crystal & system & theory & remark & electronic reaction energy ΔE$_r$ [eV] & Gibbs free energy change at 200 °C for gaseous reactants and products each at 1 bar [eV] & Gibbs free energy change at 300 °C for gaseous reactants and products each at 1 bar [eV] & Gibbs free energy change at 400 °C for gaseous reactants and products each at 1 bar [eV] \\
\hline
reaction Ru(dmpd)2(g) + 28 H2O(g) → Ru(s) + 14 CO2(g) + 39 H2(g) & dmpd: 2,4-dimethylpentadienyl & r2SCAN+rVV10//rev-vdW-DF2 & this method missed its lab check, putting depositions too far uphill & 16.92 & -2.45 & -5.04 & -7.74 \\
reaction Mo((CH3)3CN)2Cl2(g) + 3/5 N2O(g) → Mo(s) + 8/5 CH3C(CH3)NH(g) + 8/5 CH3CN(g) + 3/10 O2(g) + 2 HCl(g) & - & optB88-vdW//rev-vdW-DF2 & this method missed its lab check, putting depositions too far uphill & 4.09 & 0.73 & 0.11 & -0.50 \\
reaction IrCp(CO)2(g) + 29/4 O2(g) → Ir(s) + 7 CO2(g) + 5/2 H2O(g) & - & rev-vdW-DF2 & this method missed its lab check, putting depositions too far uphill & -31.62 & -31.85 & -31.95 & -32.05 \\